{"compound": "Ti4Se5Te3", "space_group": "Pm", "method": "PBE+D3(BJ)", "DOS near EF (about ±0.4 eV) [states/eV per atom]": 0.611}
{"compound": "Cr5Te8", "space_group": "P-3m1", "system": "-1% biaxial strain in the (0001) plane", "method": "PET-OMat-S (machine-learned potential)", "E_strained − E_unstrained [meV per atom]": 1.338, "direction-averaged in-plane stress σip (positive for tension) [GPa]": -0.849}
{"compound": "NaPSeTe", "space_group": "R3m", "method": "GGA-PBE", "remark": "doubtful", "directionally averaged hole effective mass (harmonic mean) [m_0]": 0.730}
{"compound": "Fe6CoPt", "space_group": "P4/mmm", "system": "-1% uniaxial strain along [110]", "method": "GGA-PBE", "a-axis lattice constant [Å]": 4.098, "c [Å]": 5.854, "D_calc [g/cm3]": 9.953, "mean NN distance [Å]": 2.496, "smallest first-neighbour distance of cobalt [Å]": 2.474, "longest Co–X distance (X = first-shell neighbor) [Å]": 2.474}
{"compound": "B2 HfIr", "space_group": "Pm-3m", "method": "BLYP", "calculated VBM–CBM gap [eV]": 0.00}
{"compound": "NbAs", "space_group": "I41md", "method": "GGA-PBEsol", "Voigt–Reuss–Hill shear modulus [GPa]": 95.37, "Young's modulus (Voigt–Reuss–Hill average) [GPa]": 242.6, "C11 [GPa]": 290.8, "C12 [GPa]": 154.8, "C13 [GPa]": 122.1, "C33 [GPa]": 235.3}
{"compound": "Rb4SrSe2F2", "space_group": "P4/mmm", "method": "PET-MAD-S 1.6+D3(BJ) (machine-learned potential)", "remark": "without LO-TO splitting", "maximum zone-center phonon frequency (no LO-TO splitting) [cm-1]": 258}
{"compound": "ZrTiNb2N4", "space_group": "R3m", "system": "-1% biaxial strain in the (0001) plane", "method": "r²SCAN", "remark": "doubtful", "E_strained − E_unstrained [meV per atom]": 3.276}
{"compound": "TaRhSe4", "system": "sheet", "method": "GGA-PBE", "E_vac − E_CBM [eV]": 4.93}
{"compound": "YSc7N8", "space_group": "P4/mmm", "method": "DFT-LDA", "formation energy [eV atom⁻¹]": -2.35}
{"compound": "SrAl2NbO6", "space_group": "R32", "method": "GGA-PBE", "D_calc [g/cm3]": 5.223, "mean NN distance [Å]": 1.969, "a-axis lattice constant [Å]": 5.285, "c [Å]": 13.03, "mean distance between the niobium site and the 3 closest atoms [Å]": 2.024}
{"compound": "AlB2-type ScB2", "method": "GGA-PBEsol", "DOS near EF (about ±0.2 eV) [states/eV per atom]": 0.307, "Fermi velocity averaged over the Fermi surface [10⁵ m/s]": 6.061}